Q: What does rVV10 give for C4H6N2Te2Ge (Pmmn) (remark: doubtful: it relaxed to a cell whose proportions differ from the given one's by over 8%)?
A: The bulk modulus K is 9 GPa.